First-principles data

Within PET-OMat-S+D3(BJ) (machine-learned potential), orthorhombic Ca3GeO (space group No. 74) (+2% axial strain in the [100] direction) is found to have an energy relative to the unstrained cell of 3.013 meV/atom and a uniaxial stress, positive in tension of 2.327 GPa.
tetragonal Fe4PdAl5 (space group No. 123) was studied in PBEsol, where its calculated band gap equals 0.00 eV.
Within HSE06, monoclinic Rb4CuAu3O8 (space group No. 8) is found to have a shortest distance from Rb to its first shell of neighbours of 2.795 Å and a longest distance from Rb to its first shell of neighbours of 3.148 Å.
Within SevenNet-l3i5 (machine-learned potential), hexagonal Ba2SrBr6 (space group No. 189) (remark: without LO-TO splitting) is found to have a highest zone-center phonon frequency of 135 cm⁻¹.